ZrAgGa (I4mm)
functional: HSE06
volume: 18.3 Å³/atom